First-principles data

At the HSE06 level, Mg$_{5}$CrSi$_{6}$O$_{18}$ in #2 (middle impurity pair) shows a closest separation of the Cr atom pair of 3.416 Å.